Simulation summary

single Ru-for-Ti substitution 3.1 Å under the mixed Si–Ti termination of TiSi(210), cell axes ordered b < c < a by rev-vdW-DF2 => Δz of Ru from the topmost clean-surface atoms (positive outward) -3.12 Å, Δr(Ru) relative to the lattice site 0.14 Å, shortest d(Ru–Si) 2.48 Å, shortest d(Ru–Ti) 2.97 Å, net Bader charge of Ru -0.59 e, greatest distance moved by a host atom 0.13 Å